Computed values

1. CoPt8 (I4/mmm, No. 139): EAM (force field) frequency of the lowest Γ-point optical mode (negative values denote imaginary frequencies) 82.07 cm⁻¹
2. La2Zn4InGa3 (P-4m2), neutral N interstitial, 30-atom cell: GGA-PBEsol electronic density of states near the Fermi level (within about 0.4 eV) 0.316 states/eV per atom
3. ZrPdZn11 (P-1, No. 2), neutral Zn vacancy (next to 2 Pd and 8 Zn), 26-atom cell, from the pure elements: r2SCAN+D3(BJ)-ATM defect formation energy 1.09 eV
4. Li2UBr6(010) surface (C2/m, No. 12), 11.7 Å film: GGA-PBEsol net magnetic moment μ 0.22 Bohr magnetons per atom
5. Pt6PdAl (P4/mmm, No. 123), neutral Pt on the Al site, 32-atom cell, from the pure elements: MS-B86bl defect formation energy 3.01 eV
6. LiNbO3-type ZnGeO3 (R3c, No. 161), Ni substituting for Zn, 1 in 8: HSE computed maximum gap around the Fermi energy 3.394 eV, computed energy gap between occupied and unoccupied states 3.394 eV, total spin moment per cell 2 μB, largest on-site spin moment 1.731 μB
7. Rh2Al5 (P63/mmc, No. 194), Ti substituting for Rh (12-fold site), 1 in 8: DFT-LDA electronic density of states near the Fermi level (within about 0.4 eV) 0.340 states/eV per atom
8. rock salt GaTe, Ni substituting for Ga, 1 in 16: r²SCAN cell parameter a 5.821 Å, average bond length at the dopant site (6 nearest neighbors) 2.747 Å, relative variation of the volume per atom -2.232 %
9. HfZr5N6 (P-6m2, No. 187), Sc substituting for Zr (site 1 of 3), 1 in 20: PET-OMAD-S (machine-learned potential) ΔE_sub -0.02 eV
10. Ag3Cu2 (P4mm): PET-MAD-S 1.6 (machine-learned potential) c44 54.56 GPa, ν_VRH 0.354, longitudinal wave speed c_L in a polycrystal 3.808 km/s, transverse wave speed c_T in a polycrystalline solid 1.812 km/s, Debye temperature from elastic constants 246.1 K
11. PtBi2 (Pnnm), (110) surface, 8.6 Å film: vdW-DF-cx (remark: doubtful) electronic density of states near the Fermi level (within about 0.2 eV) 0.492 states/eV per atom
12. Rb2NaRhCl6(10-10) surface (P-3m1, No. 164), 12.0 Å film: GGA-PBEsol valence band maximum below the vacuum level 5.21 eV
13. CrPt3 (P63/mmc, No. 194): r2SCAN+rVV10 formation energy per atom -0.29 eV atom⁻¹
14. BaGaAl (P-6m2), (11-20) surface, 17.7 Å film: r2SCAN+D3(BJ)-ATM surface energy 0.98 J m-2
15. Zr2Ta2Se7S (Pm, No. 6), close pair: r2SCAN+D3(BJ) electronic density of states near the Fermi level (within about 0.4 eV) 0.361 states/eV per atom
16. V3C (Cmcm): DFT-LDA (remark: doubtful: it includes the strain energy of another functional's geometry) formation energy per atom -0.38 eV atom⁻¹
17. ZrNiCuAl (F-43m, No. 216), Au substituting for Cu, 1 in 8: HSE electronic density of states near the Fermi level (within about 0.4 eV) 0.324 states/eV per atom
18. Y6ScAlN8 (R-3m, No. 166): B3LYP computed maximum gap around the Fermi energy 1.625 eV, computed energy gap between occupied and unoccupied states 1.625 eV
19. Cs2AlGaC4O12 (P-1, No. 2): r²SCAN formation energy per atom -1.95 eV atom⁻¹
20. V2W3N5 (P-6m2, No. 187), Nb substituting for vanadium, 1 in 8: PET-MAD-S 1.6 (machine-learned potential) ΔE_sub 0.25 eV
21. YRh2Ga2(100) surface (P4/nmm, No. 129), 6.3 Å film: HSE (remark: doubtful: it includes the strain energy of another functional's geometry) surface energy 1.50 J m-2
22. CdSn2Te3(100) surface (I4/mmm, No. 139), 8.8 Å film: HSE (remark: doubtful: this k-mesh is coarse for a metal) valence band maximum below the vacuum level 4.78 eV
23. epsilon-Ni3N(11-20) surface, 4.5 Å film: r2SCAN+rVV10 electronic density of states near the Fermi level (within about 0.2 eV) 0.979 states/eV per atom
24. Zr5Ti3N8 (Cmm2), Mo substituting for Zr (site 1 of 4), 1 in 10: r2SCAN+SOC (remark: doubtful: it includes the strain energy of another functional's geometry) ΔE_sub 3.00 eV